With harmonic transition-state theory on RPBE//rev-vdW-DF2, we obtain for AlH2(CH2CHCH2)* dissociation into AlH2* and CH2CHCH2* on the Al/Ni-terminated NiAl(110) surface a log10 of the forward rate constant in s⁻¹ (200 °C) of 2.3, a log10 of the forward rate constant in s⁻¹ (300 °C) of 4.0, a log10 of the forward rate constant in s⁻¹ (400 °C) of 5.2, a log10 of the backward rate constant in s⁻¹ (300 °C, per site at unit coverages) of 8.4 and a log10 of the reaction probability per collision from the gas (300 °C) of -2.9.
With PBEsol on r2SCAN geometries, we obtain for Ru interstitial in a-AlN (total charge +2, EF halfway between the band edges, sample mean over cells with the metal at each cell's lowest-energy site) (remark: not checked against measurements; a learned potential made the glass) a solution energy (against bulk Ru) of 3.75 eV and a solution energy (against a free Ru atom) of -4.01 eV.
Calculations on Mn_i diffusion in bixbyite indium oxide (path: the lowest for long-range travel, charge +2) with r2SCAN (remark: not checked against measurements) yield a migration barrier of 0.72 eV and a migration volume (positive if pressure raises the barrier) of 5.7 Å³.
Calculations on a Ga atom (neighbours O at 1.78, 1.89 and 1.90 Å; H at 1.58 Å; nearest metal Zn at 3.07 Å; 1.58 Å from the defect) at an O vacancy holding one H (charge -1; as H on metal; the missing O was bonded to 1 In, 2 Ga and 1 Zn; nearest metals Ga at 1.8 Å, In at 2.5 Å, Ga at 2.5 Å, Zn at 2.7 Å and Zn at 2.9 Å) in low-density amorphous structure of InGaZnO4 at 5.53 grams per cubic centimetre with HSE06 ΔSCF on r2SCAN geometries (remark: not checked against measurements; a learned potential made the glass; it may ionize in a larger cell; metals trap two of the electrons, and in HSE06 such forms are almost never as stable as charge +1; includes a lasting rearrangement of the glass; without the cell's charged background, about 0.2 eV higher per unit of positive charge) yield a core-level Ga 2p binding-energy shift (relative to its element's mean in the defect-free film) of -0.37 eV.